First-principles data

[GGA-PBEsol] Mg3Cd (P63/mmc): bulk modulus B = 44 GPa